First-principles data

chalcopyrite SnBeAs2 in #122, (110) slab, d_slab = 15.8 Å | HSE06+D3(BJ) | electron affinity 4.3 eV
SiGe5N8 in Pm, neutral Ge vacancy (site 1 of 5), 28-atom cell | PW91 | net spin moment of the cell 4 μB | largest spin moment on one atom 0.376 μB
As2Te3 in #12, 2D form, thickness of 3 layers | PBE+D3(BJ) | ionization energy 4.7 eV
ZnMgSr4B4O12 in #12 | DFT-PBE | mean distance from Mg to its 6 nearest neighbours 2.125 Å | mean distance from Zn to its 6 nearest neighbours 2.153 Å
TiZrSr2O6 in #87, (100) slab, d_slab = 5.7 Å | DFT-PBE | surface energy 0.8 J/m2
AlZr3 in #194, (0001) slab, d_slab = 7.5 Å | optB86b-vdW (remark: doubtful: it includes the strain energy of another functional's geometry) | surface energy 1.9 J/m2
NbTaSc2O8 in #3 | DFT-PBE | lattice constant a 4.837 Å | lattice constant b 5.750 Å | lattice constant c 5.137 Å
4H-SnS2, 2D form, thickness of 2 layers | PBE+D3(BJ) | electron affinity 5.3 eV; vs experiment: SnS2 (P-3m1): electron affinity = 4.16 eV (single crystal, 300 K, slight surface contamination, possible band bending, XPS and IPES)
trigonal NbLiO3, (11-20) slab, d_slab = 10.4 Å | HSE06@PBE | calculated smallest direct gap 5.035 eV; vs experiment: bulk NbLiO3 (R3c): smallest direct gap = 3.8 eV (single crystal, optical absorption)
2H-CuInO2 in P63/mmc, (11-20) surface, 5.0 Å film | DFT-PBEsol | ionization energy 4.6 eV
rock-salt SnSb | DFT-r2SCAN | density of states within about 0.4 eV of the Fermi level 0.429 states/eV per atom
Mg4ZrSnO8 in P2/m, Bi substituting for Mg (site 2 of 2), 25% Bi | SCAN | calculated gap between filled and empty levels 0.000 eV
CdCl2 in P-4m2 | DFT (LDA) | mean electron mass 0.31 m_e
Li2Si2O5 in #37 | SevenNet-0+D3(BJ) (machine-learned potential) | energy of formation -2.7 eV/atom; vs experiment: formation enthalpy = -602.5 kcal/mol (298 K, crystalline, from the elements)
PtNiGe in Pmmn | DFT-PBEsol | density of states within about 0.2 eV of the Fermi level 0.512 states/eV per atom
Bi4Sb2Te9 in #8, 2D form, thickness of 2 layers | r²SCAN+D4 (remark: doubtful) | ionization energy 4.9 eV
AlIn4P5 in #82, As substituting for P (AsP) (next to 4 In), site fraction 1/15 | DFT-PBEsol | lattice constant a 9.173 Å | lattice constant c 5.806 Å | mean distance from the doped site to its 4 nearest neighbours 2.603 Å | change in volume per atom 0.680 %
GaAsP2Se6 in #146 | PBE+rVV10L (remark: doubtful: it includes the strain energy of another functional's geometry) | energy of formation -0.1 eV/atom
Ni2GeSi, (100)-oriented film, ~9 Å thick, outermost Ge replaced by Pd | DFT (LDA) | work function 5.1 eV
V3TaNb2C6 in P-6 | DFT-PBEsol | volume 11 Å³/atom
PtPdSi2 in Pmc21, (010) surface, 12.0 Å film | WC | density of states within about 0.2 eV of the Fermi level 0.452 states/eV per atom
α-MgCl2 in R-3m | PBE+D3(BJ) | energy of formation -2.0 eV/atom; vs experiment: formation enthalpy = -2.216 eV/atom (chlormagnesite, 298.15 K)
Pb4Pd in #68 | PET-MAD-S 1.6 (machine-learned potential) | elastic Debye temperature 114.2 K
GaIn2AsP2 in #9 | r²SCAN+rVV10 | volume 24 Å³/atom